Relaxed structures from a DFT study of gaseous Co(CO)2(NO)(OH2); name: aquadicarbonyl(nitrosyl)cobalt

They can include metastable forms and fragments. An ion may have rearranged or come apart. Learned potentials proposed many of the starting structures.

The cation of Co(CO)2(NO)(OH2) (2 C, 1 Co, 2 H, 1 N and 4 O atoms, charge +1, doublet), relaxed in ωB97X-D3(BJ):
10
pbc="F F F"
Co 0.136 -0.208 -0.075
C 1.308 1.243 -0.722
O 1.953 2.089 -1.072
C -0.16 0.403 1.745
O -0.266 0.739 2.809
N 1.296 -1.609 -0.064
O 2.096 -2.259 0.412
O -1.775 -0.154 -0.856
H -2.043 -0.523 -1.706
H -2.545 0.279 -0.471

The anion of Co(CO)2(NO)(OH2) (2 C, 1 Co, 2 H, 1 N and 4 O atoms, charge -1, doublet), relaxed in ωB97X-D3(BJ):
10
pbc="F F F"
Co 0.788 -0.323 -0.165
C 0.63 0.001 -1.887
O 0.512 0.188 -3.024
C 0.231 -1.99 -0.1
O -0.141 -3.087 -0.085
N 1.293 0.711 1.1
O 1.594 1.452 1.994
O -2.034 1.113 0.735
H -1.309 1.444 1.277
H -1.564 0.491 0.155
